Task: estimate the HSE06 result for TeO3 (tellurium trioxide) (space group #62).
Answer: theoretical Eg^dir 2.932 eV

Q: What does DD-PBE0 give for AlInN2 (space group #156) (+1% biaxial strain in the (11-20) plane)?
A: The theoretical Eg^dir is 1.909 eV.
Measurements on Al0.5In0.5N (alloy, wurtzite, P63mc) find an optical gap of 2.56 eV (film, sputtered on sapphire, degenerate n-type 10^20-10^21 cm-3, Burstein-Moss shifted).